Simulation summary

When an O atom (bonded to 1 In and 3 Zn; 2.75 Å from the defect) at an O vacancy holding two H (charge +2; as one H on metal and a hydroxyl; the missing O was bonded to 1 In, 1 Ga and 1 Zn; nearest metals Zn at 1.9 Å, In at 2.1 Å, Ga at 2.7 Å, Zn at 3.4 Å and Zn at 3.4 Å) in low-density amorphous InGaZnO4 (5.53 g/cm³) is calculated with LAK on r²SCAN geometries (remark: such values missed their lab check; a learned potential made the glass; the sign means little, as η is near 1), the quadrupole coupling C_Q of ¹⁷O is -1.47 MHz.